Calculated properties

When RbCoVO4 [Pna21] is calculated with r2SCAN, the net magnetic moment is 0.00 μB/atom.
We ran r2SCAN on K2AuFeH6 [P4/mmm] and found that its net magnetic moment is 0.27 μB/atom.
When TiTaO4 [P-4m2] (at 4 GPa) is calculated with RPBE, the net magnetic moment is 0.15 μB/atom.
When PVO4 [Cmmm] (constrained to the PNbO4 lattice) is calculated with LDA, the net magnetic moment is 0.22 μB/atom.